| Crystal | System | Method | Remark | Result |
|---|---|---|---|---|
| bare Cu(111) | C atom (in C4H10AlO; bonded to 3 H and C; one of 2 alike) of the adsorbed product of the step AlMe2(OiPr) → AlMe(OiPr)* + Me*, coverage 1.14 per nm² | r²SCAN ΔSCF on r²SCAN+rVV10 geometries | its lab check passed, but had no case like this; the product may have lower forms | C 1s binding energy (referenced to the Fermi level, calibrated to one measured line) 284.66 eV |
| β-Si3N4(0001) (6.0 NH2/nm², 6.0 NH/nm²) | C atom (in C3NiO3; bonded to O and Ni; one of 3 alike) of the adsorbed product of the step Ni(CO)4 → Ni(CO)3* + CO, surface coverage 0.67 nm⁻² | HSE06 ΔSCF on r²SCAN+rVV10 geometries | its lab check passed, but had no case like this; the product may have lower forms; less sure, as electrons probably drifted into a level that the hole pulls down | E_B(C 1s) (adsorbate-free surface E_vac = 0, calibrated to one experimental line) 291.62 eV |
| hydroxylated (-111) surface of monoclinic HfO2 with 2.3 terminal and 2.3 bridging OH groups per nm² | C atom (in C8H20N2OTa; bonded to N and 3 C) of the adsorbed product of the step O-Ta(NtBu)(NEt2)2* + H2O → O-Ta(NtBu)(NEt2)(OH)* + HNEt2 (earlier: Ta(NtBu)(NEt2)3 binds at O-H and loses NEt2 as HNEt2), surface coverage 0.76 nm⁻² | r²SCAN ΔSCF on r²SCAN+rVV10 geometries | its lab check passed, but had no case like this; the product may have lower forms | E_B(C 1s) (adsorbate-free surface E_vac = 0, calibrated to one experimental line) 290.64 eV |
| OH-terminated α-cristobalite SiO2(101) bearing 4.9 single Si–OH groups per square nanometer | C atom (in C12H21O5Ti; bonded to 3 C and Ti; C-C 1.38 to 1.52 Å, C-Ti 2.65 Å; one of 2 alike) of the adsorbed product of the step O-Ti(C5Me5)(OMe)2* + O3 → O-Ti(OMe)2(C5Me5O3)* (earlier: Ti(C5Me5)(OMe)3 binds at O-H and loses OMe as MeOH), surface coverage 0.61 nm⁻² | PBEsol ΔSCF on r²SCAN+rVV10 geometries | its lab check passed, but had no case like this; the product may have lower forms | E_B(C 1s) (adsorbate-free surface E_vac = 0, calibrated to one experimental line) 289.98 eV |